Calculated properties

Crystal  Space group  Theory  Remark  Formation energy per atom [eV per atom]  experiment
intermetallic Cs3RbAu2Bi2  Pm  PBEsol+D3(BJ)  doubtful: it relaxed to a cell whose proportions differ from the given one's by over 8%  -0.4  -
intermetallic Sr2MgCdAl8  Immm  BEEF-vdW  -  -0.1  -
scandium indium gallium nitride ScIn3GaN5  R3m  r2SCAN+rVV10  -  -0.6  -
intermetallic Mo2Pt3Ag3  Amm2  DFT-HSE06  doubtful: it includes the strain energy of another functional's geometry  0.3  -
MnAuF6  R-3  r2SCAN+rVV10  doubtful: it includes the strain energy of another functional's geometry  -2.0  -
HfTi3C2  Pm  DFT (LDA)  -  -0.7  -
intermetallic Ca2Rh3Ni  R-3m  PET-OMat-S (machine-learned potential)  -  -0.4  -
GeSi8C  R3m  DFT-HSE06  -  0.2  -
intermetallic RuIn2  P4/mmm  DFT-HSE06  -  -0.2  -
Ba2La2AsP  Imma  rVV10  doubtful: it includes the strain energy of another functional's geometry  -0.8  -
intermetallic W2Ag2CuAl3  P4mm  DFT-HSE06  -  0.3  -
PbSiGe4  Cc  DFT (LDA)  doubtful: it includes the strain energy of another functional's geometry  0.1  -
KAlO2  Pna21  MACE-MPA-0 (machine-learned potential)  -  -2.7  KAlO2 (Pbca): formation enthalpy = -1141 kJ/mol (298 K)
Ta2Al  I4/mmm  DFT-HSE06  -  -0.2  Ta2Al (P42/mnm): formation enthalpy = -34.2 kJ/mol (298 K, Knudsen effusion mass spectrometry)
BaSr2Pb3Se4S2  C2  PET-MAD-S 1.6 (machine-learned potential)  -  -1.5  -
Zr3PtS4Se2Te2  P1  BEEF-vdW  -  -1.1  -